Computed values

At the r²SCAN level, RbPbF3 (No. 173) shows an enthalpy of formation of -2.57 eV/atom.